A loss peak (mostly the O-H stretch of OH bonded to Hf and Si) in the infrared difference spectrum (after less before, reacting groups only, field normal to the surface, 20 cm-1 line width) of the step Hf-O-H* + Ti(OMe)4 → Hf-O-Ti(OMe)3* + MeOH (earlier: HfCl4 binds at O-H and loses Cl as HCl, then H2O replaces the grafted group's Cl with OH, releasing HCl (three times)) on α-cristobalite SiO2(101) with 4.9 single silanols per nm² (1.6 nm² cell) was studied in r2SCAN+rVV10 (remark: such values missed their lab check in r2SCAN+rVV10; the product may have lower forms), where its harmonic wavenumber equals 3693 1/cm.